Computed values

crystal  symmetry  method  result
PbCd(BO3)2  No. 148  r²SCAN  electrons per atom (filled shells, Pb 6s) 0.9; band centre from the valence band top (filled shells, Pb 6s) -7.72 eV; electrons per atom (filled shells, Pb 6p) 0.9; band centre from the valence band top (filled shells, Pb 6p) -4.54 eV; electrons per atom (filled shells, Cd 4d) 9.9; band centre from the valence band top (filled shells, Cd 4d) -6.02 eV
BiSnF7  No. 14  r²SCAN  electrons per atom (filled shells, Bi 6s) 1.9; band centre from the valence band top (filled shells, Bi 6s) -6.83 eV; electrons per atom (filled shells, Bi 6p) 0.9; band centre from the valence band top (filled shells, Bi 6p) -4.16 eV; electrons per atom (filled shells, Sn 5s) 0.5; band centre from the valence band top (filled shells, Sn 5s) -6.60 eV
RbYbHfF7  Cmcm  r²SCAN  electrons per atom (filled shells, Rb 4p) 6.0; band centre from the Fermi level (filled shells, Rb 4p) -14.16 eV; electrons per atom (filled shells, Yb 5d) 0.6; band centre from the Fermi level (filled shells, Yb 5d) -9.44 eV; electrons per atom (filled shells, Yb 4f) 13.9; band centre from the Fermi level (filled shells, Yb 4f) -0.20 eV
Ga8As7N  F-43m  r²SCAN  electrons per atom (filled shells, As 4p) 3.6; band centre from the Fermi level (filled shells, As 4p) -3.02 eV; electrons per atom (filled shells, N 2p) 4.1; band centre from the Fermi level (filled shells, N 2p) -4.22 eV
Rh5ZnB2  Immm  r²SCAN  electrons per atom (filled shells, Rh 4d) 8.2; band centre from the Fermi level (filled shells, Rh 4d) -3.00 eV; electrons per atom (filled shells, Zn 3d) 10; band centre from the Fermi level (filled shells, Zn 3d) -6.98 eV; electrons per atom (filled shells, B 2p) 2.3; band centre from the Fermi level (filled shells, B 2p) -4.75 eV
L12 Mn3Ge  No. 221  r²SCAN  electrons per atom (filled shells, Mn 3d) 5.7; band centre from the Fermi level (filled shells, Mn 3d) -2.69 eV; electrons per atom (filled shells, Ge 4s) 1.5; band centre from the Fermi level (filled shells, Ge 4s) -9.57 eV; electrons per atom (filled shells, Ge 4p) 3.4; band centre from the Fermi level (filled shells, Ge 4p) -3.97 eV
Gd2RhAu  No. 38  r²SCAN  electrons per atom (filled shells, Au 5d) 9.5; band centre from the Fermi level (filled shells, Au 5d) -5.42 eV
Hg2OsF8  P-1  r²SCAN  electrons per atom (filled shells, Hg 5d) 9.9; band centre from the valence band top (filled shells, Hg 5d) -5.83 eV; electrons per atom (filled shells, Os 5d) 5.3; band centre from the valence band top (filled shells, Os 5d) -3.89 eV; electrons per atom (filled shells, F 2p) 5.6; band centre from the valence band top (filled shells, F 2p) -5.17 eV
TlGd2Cu3S5  No. 63  r²SCAN  electrons per atom (filled shells, Cu 3d) 9.7; band centre from the valence band top (filled shells, Cu 3d) -1.95 eV; electrons per atom (filled shells, S 3p) 4.8; band centre from the valence band top (filled shells, S 3p) -3.33 eV
MnIn2Cr2S6  No. 12  r²SCAN  electrons per atom (filled shells, Mn 3d) 5.3; band centre from the Fermi level (filled shells, Mn 3d) -3.67 eV; electrons per atom (filled shells, In 5s) 1.2; band centre from the Fermi level (filled shells, In 5s) -5.28 eV; electrons per atom (filled shells, In 5p) 1.4; electrons per atom (filled shells, Cr 3d) 4.7
Hf2SnN  No. 160  r²SCAN  electrons per atom (filled shells, Hf 5d) 2.9; band centre from the Fermi level (filled shells, Hf 5d) -3.42 eV; electrons per atom (filled shells, Sn 5s) 1.3; band centre from the Fermi level (filled shells, Sn 5s) -8.29 eV; electrons per atom (filled shells, Sn 5p) 2.7; band centre from the Fermi level (filled shells, Sn 5p) -3.96 eV
Nb2V3Mo6  No. 12  r²SCAN  electrons per atom (filled shells, Nb 4d) 4.3; band centre from the Fermi level (filled shells, Nb 4d) -2.02 eV; electrons per atom (filled shells, V 3d) 3.8; band centre from the Fermi level (filled shells, V 3d) -1.49 eV; electrons per atom (filled shells, Mo 4d) 5.2; band centre from the Fermi level (filled shells, Mo 4d) -2.45 eV
K3Fe5F15  No. 55  r²SCAN+U  electrons per atom (filled shells, K 3p) 6.0; band centre from the Fermi level (filled shells, K 3p) -13.27 eV; electrons per atom (filled shells, Fe 3d) 5.9; band centre from the Fermi level (filled shells, Fe 3d) -5.20 eV; electrons per atom (filled shells, F 2p) 5.7; band centre from the Fermi level (filled shells, F 2p) -5.37 eV
Sc4AuAsTe2  P2/m  r²SCAN  electrons per atom (filled shells, As 4p) 4.1; band centre from the Fermi level (filled shells, As 4p) -3.20 eV; electrons per atom (filled shells, Te 5s) 1.7; band centre from the Fermi level (filled shells, Te 5s) -12.30 eV; electrons per atom (filled shells, Te 5p) 4.7; band centre from the Fermi level (filled shells, Te 5p) -3.88 eV
Ba2CaPt4Sn3  No. 115  r²SCAN  electrons per atom (filled shells, Ba 5p) 6.0; band centre from the Fermi level (filled shells, Ba 5p) -13.61 eV; electrons per atom (filled shells, Pt 5d) 9.3; band centre from the Fermi level (filled shells, Pt 5d) -3.09 eV; electrons per atom (filled shells, Sn 5s) 1.6; band centre from the Fermi level (filled shells, Sn 5s) -7.58 eV
KBaPSe4  No. 62  r²SCAN+rVV10  electrons per atom (filled shells, K 3p) 6.0; band centre from the valence band top (filled shells, K 3p) -13.74 eV; electrons per atom (filled shells, Ba 5p) 6.0; band centre from the valence band top (filled shells, Ba 5p) -12.49 eV; electrons per atom (filled shells, P 3p) 3.0; electrons per atom (filled shells, Se 4p) 4.8
Ti2Ni9Rh  No. 123  r²SCAN  electrons per atom (filled shells, Ti 3d) 3.0; band centre from the Fermi level (filled shells, Ti 3d) -2.92 eV; electrons per atom (filled shells, Ni 3d) 8.8; band centre from the Fermi level (filled shells, Ni 3d) -2.25 eV; electrons per atom (filled shells, Rh 4d) 8.4; band centre from the Fermi level (filled shells, Rh 4d) -3.14 eV
TlInBrCl  No. 160  r²SCAN+rVV10  electrons per atom (filled shells, Br 4p) 5.3; band centre from the valence band top (filled shells, Br 4p) -2.78 eV; electrons per atom (filled shells, Cl 3p) 5.4; band centre from the valence band top (filled shells, Cl 3p) -3.11 eV
CaMgAu6  No. 25  r²SCAN  electrons per atom (filled shells, Au 5d) 9.8; band centre from the Fermi level (filled shells, Au 5d) -4.50 eV
Zr5InSn3  P63/mcm  r²SCAN  electrons per atom (filled shells, Zr 4d) 3.2; band centre from the Fermi level (filled shells, Zr 4d) -1.57 eV; electrons per atom (filled shells, In 5s) 1.1; band centre from the Fermi level (filled shells, In 5s) -6.02 eV; electrons per atom (filled shells, In 5p) 2.1; band centre from the Fermi level (filled shells, In 5p) -2.90 eV
LuPtAl  No. 62  r²SCAN  electrons per atom (filled shells, Lu 5d) 2.1; band centre from the Fermi level (filled shells, Lu 5d) -3.13 eV; electrons per atom (filled shells, Lu 4f) 14; band centre from the Fermi level (filled shells, Lu 4f) -5.06 eV; electrons per atom (filled shells, Pt 5d) 9.0; band centre from the Fermi level (filled shells, Pt 5d) -4.16 eV
RbCoOsP2  No. 119  r²SCAN  electrons per atom (filled shells, Rb 4p) 6.0; band centre from the Fermi level (filled shells, Rb 4p) -12.01 eV; electrons per atom (filled shells, Co 3d) 8.0; band centre from the Fermi level (filled shells, Co 3d) -1.65 eV; electrons per atom (filled shells, Os 5d) 7.2; band centre from the Fermi level (filled shells, Os 5d) -3.34 eV
LaPd8Al4  No. 139  r²SCAN  electrons per atom (filled shells, Al 3p) 2.1; band centre from the Fermi level (filled shells, Al 3p) -3.79 eV
RaEuSi4N7  P63mc  r²SCAN  electrons per atom (filled shells, Eu 5d) 1.4; band centre from the valence band top (filled shells, Eu 5d) -3.23 eV; electrons per atom (filled shells, Eu 4f) 6.2; band centre from the valence band top (filled shells, Eu 4f) -1.10 eV; electrons per atom (filled shells, Si 3p) 1.2; band centre from the valence band top (filled shells, Si 3p) -4.85 eV